Simulation summary

Q: What does MACE-MPA-0 (machine-learned potential) give for LiNbO3 (P4mm) ([001]–[110] shear strain: +2.25%)?
A: The lowest q = 0 optical phonon frequency ν_opt (minus sign if imaginary) is 185.7 1/cm.

Task: estimate the DFT (PBE) result for Co4GeSi (R-3m).
Answer: calculated bandgap energy 0.0 eV